Simulation summary

| crystal | symmetry | case | method | remark | result |
|---|---|---|---|---|---|
| rhombohedral In2GaAlAs4 | R3m | at the lattice parameters of In2GaAlP4 | r2SCAN meta-GGA | - | calculated band gap 0.91 eV |
| tetragonal CuAgSn | P4/nmm | - | PET-OMat-S (machine-learned potential) | - | bulk modulus 67 GPa |
| monoclinic BaSrCd4N4 | C2/m | - | r2SCAN meta-GGA | - | mean atomic volume 17.2 Å^3/atom |
| orthorhombic SiPb | Ibam | at the lattice parameters of SiSn | SCAN+rVV10 | doubtful | N(E) within ~0.2 eV of EF 0.477 states/eV per atom |
| 2H-SiC | - | +1.5% [1-100]/[11-20] shear strain | Tersoff (force field) | - | elastic strain energy 1.330 meV/atom; shear stress 2.750 GPa |
| AlB3N4 | P-4m2 | +2.4% biaxial strain in the (001) plane | r2SCAN meta-GGA | - | mean atomic volume 7.2 Å^3/atom |
| trigonal NbRuMo | P3m1 | - | SevenNet-l3i5 (machine-learned potential) | - | VRH shear modulus G 43.22 GPa; E_VRH 120.8 GPa; elastic stiffness c11 313.2 GPa; elastic stiffness c12 193.0 GPa; elastic stiffness c13 125.2 GPa; elastic stiffness c33 275.8 GPa |
| orthorhombic Ba3GeO | Imma | - | WC | - | mean atomic volume 29.9 Å^3/atom |